Relaxed structures from a DFT study of F on O's site next to interstitial H in HfZrO4 (Pc)

They can include metastable forms and reference structures, such as a clean host or a free molecule. Learned potentials proposed many of the starting structures, and made any amorphous part.

A periodic cell (FHHf24O95Zr24), relaxed in HSE06:
145
Lattice="-5.2731 -10.1022 5.0861 -5.25 5.0511 -10.1482 5.2808 -5.0511 -10.1641" pbc="T T T"
Zr -0.124 -1.129 -17.765
O -1.421 -4.892 -16.476
O -1.409 0.147 -16.502
O -0.705 -2.218 -15.972
Hf -2.478 -6.255 -15.204
Hf 0.182 -3.887 -15.222
Hf -2.431 -1.181 -15.22
O -1.189 -4.903 -13.95
O -3.812 -0.178 -13.959
O -1.176 0.189 -13.992
F -4.49 -7.572 -13.87
O -3.811 -5.168 -13.936
O -1.984 -7.26 -13.371
O 0.708 -2.875 -13.419
O -4.547 -2.849 -13.403
O -1.904 -2.181 -13.427
Zr -0.155 -6.251 -12.674
Zr -2.763 -3.852 -12.671
Zr 2.468 -3.869 -12.707
Zr -0.134 -1.159 -12.709
Zr -2.763 1.184 -12.689
Zr -2.803 -8.947 -12.561
Zr -5.474 -6.144 -12.605
H -4.807 -8.708 -12.189
O 3.864 -4.881 -11.455
O -1.379 -9.916 -11.407
O -4.028 -5.242 -11.384
O 1.228 -5.234 -11.42
O -1.398 -4.861 -11.401
O -4.027 -0.174 -11.406
O -1.391 0.188 -11.427
O -3.923 -10.509 -11.345
O -0.686 -7.229 -10.851
O -3.338 -2.851 -10.861
O 1.926 -2.862 -10.876
O -5.967 -2.183 -10.863
O -0.708 -2.184 -10.881
O -3.335 2.197 -10.869
O -5.971 -7.174 -10.812
O -3.241 -7.954 -10.747
Hf -5.038 -8.937 -10.242
Hf 2.817 -6.235 -10.157
Hf 0.19 -3.864 -10.156
Hf -2.424 -11.325 -10.125
Hf 0.197 -8.925 -10.139
Hf -2.419 -6.208 -10.106
Hf -5.064 -3.849 -10.116
Hf -2.437 -1.164 -10.144
Hf -5.065 1.193 -10.133
O -3.822 -10.279 -8.871
O -1.179 -9.933 -8.878
O -3.806 -5.208 -8.862
O 1.453 -5.227 -8.889
O -6.448 -4.871 -8.88
O -1.172 -4.868 -8.872
O 4.086 -4.826 -8.927
O -3.818 -0.161 -8.873
O -6.445 0.192 -8.863
O -1.186 0.183 -8.892
O 3.357 -7.212 -8.359
O 0.734 -2.861 -8.351
O -7.178 -2.185 -8.356
O -1.921 -12.295 -8.324
O -4.555 -7.911 -8.344
O 0.723 -7.918 -8.341
O -7.209 -7.214 -8.314
O -1.907 -7.217 -8.306
O -4.553 -2.858 -8.325
O -1.916 -2.18 -8.345
O -4.54 2.229 -8.343
Zr -0.142 -11.288 -7.603
Zr -2.795 -8.915 -7.618
Zr 2.498 -8.904 -7.602
Zr -5.411 -6.249 -7.602
Zr -0.138 -6.238 -7.598
Zr -8.036 -3.867 -7.624
Zr -2.779 -3.856 -7.584
Zr 2.483 -3.867 -7.62
Zr -5.43 -1.18 -7.587
Zr -0.148 -1.18 -7.613
Zr -2.786 1.194 -7.589
O -9.309 -5.268 -6.356
O -1.407 0.166 -6.353
O -4.035 -10.288 -6.331
O 1.213 -10.288 -6.319
O -1.411 -9.914 -6.325
O -4.047 -5.235 -6.325
O 1.226 -5.224 -6.342
O -6.685 -4.867 -6.326
O -1.408 -4.864 -6.33
O -4.059 -0.2 -6.332
O -0.752 -12.321 -5.855
O -8.631 -2.863 -5.881
O -3.353 -7.907 -5.795
O 1.908 -7.901 -5.809
O -5.991 -7.238 -5.781
O -0.71 -7.23 -5.78
O -3.36 -2.86 -5.786
O 1.927 -2.858 -5.808
O -6.008 -2.2 -5.768
O -0.717 -2.198 -5.803
O -3.311 2.097 -5.73
Hf 0.145 -14.032 -5.216
Hf -2.447 -11.28 -5.077
Hf -5.084 -8.925 -5.074
Hf 0.186 -8.913 -5.063
Hf -2.454 -6.226 -5.071
Hf -5.103 -3.883 -5.059
Hf 0.18 -3.879 -5.079
Hf -2.463 -1.172 -5.077
Hf -7.718 -6.215 -5.049
O -3.825 -10.282 -3.806
O -1.206 -9.907 -3.791
O -3.829 -5.231 -3.797
O -9.126 -5.101 -3.807
O -6.461 -4.891 -3.796
O -1.198 -4.866 -3.804
O -3.842 -0.198 -3.798
O -1.206 0.17 -3.825
O -4.57 -7.92 -3.268
O -1.935 -7.219 -3.259
O 0.705 -2.878 -3.282
O -1.939 -2.188 -3.274
O -1.87 -12.285 -3.246
O -7.211 -7.217 -3.245
O -4.584 -2.882 -3.247
Zr -0.169 -1.212 -2.566
Zr -2.813 -8.892 -2.535
Zr -5.422 -6.226 -2.527
Zr -0.154 -6.221 -2.527
Zr -2.794 -3.872 -2.526
O -4.047 -10.281 -1.261
O -1.415 -9.895 -1.264
O -1.414 -4.858 -1.252
O -4.046 -5.235 -1.247
O -3.356 -7.904 -0.724
O -5.987 -7.257 -0.732
O -3.352 -2.858 -0.717
O -0.722 -2.187 -0.732
Hf -2.469 -11.281 0.026
Hf -5.096 -8.931 0.005
Hf -2.455 -6.22 0.009
O -3.849 -10.28 1.265
O -3.819 -5.219 1.287
O -4.574 -7.921 1.791

A periodic cell (FHHf24O95Zr24, charge -1, net moment 1 μB), relaxed in HSE06:
145
Lattice="-5.2731 -10.1022 5.0861 -5.25 5.0511 -10.1482 5.2808 -5.0511 -10.1641" pbc="T T T"
Zr -0.144 -1.194 -17.77
O -1.395 -4.888 -16.501
O -1.392 0.197 -16.507
O -0.72 -2.211 -15.999
Hf -2.429 -6.231 -15.225
Hf 0.222 -3.879 -15.244
Hf -2.412 -1.166 -15.219
O -3.814 -5.233 -13.962
O -1.183 -4.86 -13.973
O -1.138 0.16 -13.96
O -3.793 -0.187 -13.948
O 0.748 -2.777 -13.602
O -4.559 -7.915 -13.456
O -1.908 -7.224 -13.434
O -4.546 -2.881 -13.407
O -1.886 -2.18 -13.383
Zr -2.789 -8.894 -12.717
Zr -5.403 -6.233 -12.674
Zr -0.127 -6.219 -12.694
Zr -2.76 -3.867 -12.69
Zr -2.761 1.179 -12.687
Zr -0.07 -1.211 -12.639
Zr 2.266 -3.71 -12.348
O -4.034 -10.282 -11.419
O -1.418 -9.907 -11.44
O -4.021 -5.229 -11.405
O -1.399 -4.88 -11.418
O 3.875 -4.894 -11.444
O -4.039 -0.18 -11.412
O -1.424 0.183 -11.409
O 1.231 -5.314 -11.346
O -3.342 -7.908 -10.909
O -0.706 -7.264 -10.876
O -3.308 -2.859 -10.873
O -5.949 -2.19 -10.857
O -3.341 2.199 -10.888
O -5.935 -7.223 -10.834
O -0.622 -2.153 -10.802
Hf -2.473 -11.243 -10.25
Hf 2.825 -6.227 -10.165
O 2.101 -3.173 -10.222
Hf -5.078 1.177 -10.153
Hf -5.078 -8.918 -10.135
Hf 0.188 -8.93 -10.128
Hf -2.438 -6.239 -10.15
Hf -5.058 -3.875 -10.142
Hf 0.175 -3.902 -10.076
Hf -2.436 -1.172 -10.149
O -3.755 -10.271 -8.877
O -1.163 -10.067 -8.901
O -3.808 -5.233 -8.871
O -6.424 -4.873 -8.881
O -1.22 -4.913 -8.866
O 4.073 -4.889 -8.901
O -3.819 -0.186 -8.885
O -6.436 0.174 -8.878
O -1.203 0.183 -8.88
O 1.397 -5.347 -8.829
F -1.827 -12.497 -8.604
O -4.538 -7.911 -8.351
O -1.898 -7.287 -8.37
O 3.348 -7.243 -8.358
O -4.552 2.186 -8.37
O 0.686 -7.986 -8.298
O -7.171 -7.236 -8.335
O -4.549 -2.874 -8.333
O -7.175 -2.185 -8.34
O -1.937 -2.183 -8.349
O 0.61 -2.957 -8.166
Zr 2.457 -3.859 -7.678
Zr -0.066 -11.26 -7.576
Zr -2.779 -8.913 -7.568
Zr 2.508 -8.904 -7.606
Zr -5.399 -6.229 -7.612
Zr -0.138 -6.248 -7.59
Zr -8.032 -3.867 -7.607
Zr -2.776 -3.86 -7.583
Zr -5.403 -1.185 -7.605
Zr -0.174 -1.195 -7.58
Zr -2.777 1.183 -7.628
H -3.092 -11.922 -6.9
O -1.389 -9.924 -6.352
O 1.232 -10.288 -6.33
O -4.105 -10.148 -6.291
O 1.24 -5.25 -6.315
O -9.301 -5.233 -6.334
O -4.043 -5.22 -6.324
O -6.674 -4.857 -6.337
O -1.403 -4.882 -6.331
O -4.032 -0.186 -6.328
O -1.423 0.185 -6.35
O -0.767 -12.343 -5.886
O -3.359 2.224 -5.886
O -3.349 -7.865 -5.789
O 1.927 -7.916 -5.782
O -5.986 -7.226 -5.807
O -0.715 -7.249 -5.778
O 1.942 -2.868 -5.785
O -8.642 -2.839 -5.808
O -3.346 -2.849 -5.775
O -5.986 -2.198 -5.793
O -0.738 -2.199 -5.782
Hf 0.158 -14.004 -5.107
Hf -2.491 -11.323 -5.071
Hf 0.178 -8.92 -5.063
Hf -7.72 -6.219 -5.078
Hf -5.073 -3.863 -5.061
Hf 0.201 -3.864 -5.086
Hf -5.121 -8.888 -5.036
Hf -2.442 -6.217 -5.049
Hf -2.451 -1.14 -5.008
O -1.073 0.052 -3.888
O -3.855 -10.317 -3.791
O -1.212 -9.939 -3.835
O -9.101 -5.225 -3.808
O -3.825 -5.227 -3.789
O -6.466 -4.866 -3.81
O -1.179 -4.875 -3.801
O -3.85 -0.15 -3.75
O -4.548 -7.919 -3.252
O -7.182 -7.235 -3.296
O -1.923 -7.243 -3.252
O 0.715 -2.874 -3.282
O -1.919 -12.224 -3.155
O -4.569 -2.873 -3.247
O -1.947 -2.2 -3.235
Zr -2.79 -8.943 -2.535
Zr -5.42 -6.231 -2.531
Zr -0.148 -6.235 -2.531
Zr -2.791 -3.867 -2.505
Zr -0.154 -1.186 -2.545
O -1.403 -9.907 -1.263
O -1.422 -4.887 -1.259
O -4.051 -10.289 -1.248
O -4.068 -5.243 -1.237
O -6.002 -7.249 -0.768
O -3.34 -7.914 -0.726
O -3.354 -2.894 -0.677
O -0.737 -2.214 -0.725
Hf -2.446 -11.287 0.003
Hf -5.097 -8.932 0.005
Hf -2.452 -6.242 0.006
O -3.774 -10.257 1.275
O -3.797 -5.236 1.294
O -4.578 -7.903 1.801

A periodic cell (FHHf24O95Zr24, charge -2), relaxed in HSE06:
145
Lattice="-5.2731 -10.1022 5.0861 -5.25 5.0511 -10.1482 5.2808 -5.0511 -10.1641" pbc="T T T"
Zr -0.135 -1.204 -17.731
O -1.393 -4.882 -16.495
O -1.434 0.055 -16.427
O -0.717 -2.245 -15.951
Hf -2.436 -6.241 -15.244
Hf 0.201 -3.896 -15.238
Hf -2.486 -1.212 -15.201
O -3.687 -5.111 -14.072
O -1.119 -4.905 -13.961
O -3.846 -0.219 -13.927
O -1.208 0.21 -13.941
F -4.401 -7.731 -13.628
O 0.726 -2.859 -13.459
O -1.904 -7.251 -13.44
O -4.554 -2.867 -13.411
O -1.906 -2.191 -13.408
Zr -2.684 -8.947 -12.668
Zr -0.113 -6.24 -12.694
Zr -2.774 -3.902 -12.692
Zr 2.492 -3.845 -12.713
Zr -0.145 -1.179 -12.698
Zr -2.796 1.184 -12.673
Zr -5.712 -6.397 -12.386
H -5.776 -8.267 -11.967
O -4.019 -5.233 -11.452
O -4.017 -10.28 -11.445
O -1.383 -9.925 -11.434
O 1.235 -5.216 -11.435
O -1.38 -4.868 -11.415
O 3.85 -4.868 -11.417
O -4.035 -0.178 -11.396
O -1.404 0.175 -11.413
O 1.904 -2.835 -10.95
O -3.361 -7.892 -10.935
O -0.73 -7.259 -10.91
O -3.34 -2.852 -10.873
O -5.95 -2.165 -10.832
O -0.687 -2.187 -10.85
O -3.332 2.183 -10.821
Hf -2.462 -11.28 -10.18
Hf 0.207 -8.904 -10.164
O -5.756 -6.92 -10.187
Hf -2.455 -6.207 -10.181
Hf -5.062 -3.895 -10.16
Hf -5.107 -8.881 -10.143
Hf 2.815 -6.21 -10.106
Hf 0.25 -3.878 -10.115
Hf -2.433 -1.188 -10.147
Hf -5.082 1.187 -10.148
O -3.836 -10.264 -8.933
O -1.198 -9.908 -8.925
O 1.424 -5.252 -8.906
O -3.819 -5.218 -8.902
O 4.174 -4.943 -8.887
O -1.187 -4.849 -8.884
O -3.81 -0.179 -8.878
O -6.44 0.182 -8.877
O -1.18 0.192 -8.894
O -6.504 -4.763 -8.835
O -1.933 -12.274 -8.415
O 0.707 -7.92 -8.368
O 3.345 -7.263 -8.357
O -1.927 -7.217 -8.369
O -4.532 -2.864 -8.338
O 0.821 -2.846 -8.276
O -1.891 -2.184 -8.335
O -7.202 -2.148 -8.318
O -4.544 2.195 -8.349
O -4.547 -7.993 -8.217
O -7.291 -7.154 -8.139
Zr -0.134 -11.271 -7.682
Zr -5.455 -6.254 -7.69
Zr -2.769 -8.908 -7.624
Zr 2.481 -8.928 -7.613
Zr -0.106 -6.204 -7.614
Zr -8.054 -3.868 -7.611
Zr -2.777 -3.883 -7.615
Zr -5.411 -1.195 -7.614
Zr -0.129 -1.176 -7.63
Zr -2.774 1.183 -7.624
Zr 2.65 -3.626 -7.396
O -4.033 -10.287 -6.377
O 1.216 -10.299 -6.387
O -1.378 -9.918 -6.357
O -4.046 -5.258 -6.372
O -9.339 -5.231 -6.334
O 1.205 -5.218 -6.317
O -6.678 -4.864 -6.317
O -1.412 -4.877 -6.339
O -4.031 -0.194 -6.342
O -1.408 0.178 -6.349
O -0.71 -12.34 -6.011
O -3.309 -7.949 -5.763
O 1.892 -7.912 -5.838
O -0.699 -7.254 -5.795
O -5.955 -7.231 -5.761
O -8.628 -2.86 -5.817
O -3.323 -2.876 -5.8
O -5.957 -2.209 -5.808
O -0.669 -2.19 -5.79
O -3.353 2.191 -5.826
O 1.981 -2.973 -5.501
Hf 0.113 -13.985 -5.146
Hf -2.402 -11.284 -5.133
Hf -5.075 -8.931 -5.104
Hf -2.434 -6.256 -5.082
Hf -7.704 -6.223 -5.069
Hf -5.072 -3.902 -5.099
Hf -2.437 -1.184 -5.085
Hf 0.185 -8.968 -5.044
Hf 0.163 -3.906 -5.043
O -3.82 -10.326 -3.842
O -1.228 -9.968 -3.779
O -3.814 -5.244 -3.823
O -9.044 -5.108 -3.815
O -6.415 -4.888 -3.797
O -1.212 -4.893 -3.799
O -3.8 -0.181 -3.813
O -1.204 0.186 -3.814
O -1.693 -12.495 -3.668
O -4.557 -7.953 -3.279
O -1.928 -7.245 -3.256
O -4.554 -2.879 -3.283
O -1.935 -2.187 -3.289
O -7.201 -7.211 -3.248
O 0.64 -2.925 -3.182
Zr -2.781 -8.957 -2.561
Zr -5.388 -6.267 -2.54
Zr -0.156 -6.249 -2.516
Zr -2.79 -3.872 -2.54
Zr -0.168 -1.199 -2.542
O -4.058 -10.267 -1.276
O -4.051 -5.218 -1.276
O -1.428 -4.865 -1.258
O -1.391 -9.815 -1.211
O -3.361 -7.891 -0.754
O -5.991 -7.245 -0.742
O -3.363 -2.829 -0.74
O -0.73 -2.195 -0.727
Hf -2.445 -11.278 0.029
Hf -5.088 -8.929 -0.006
Hf -2.45 -6.243 0.002
O -3.826 -5.207 1.237
O -3.887 -10.277 1.268
O -4.545 -7.895 1.746
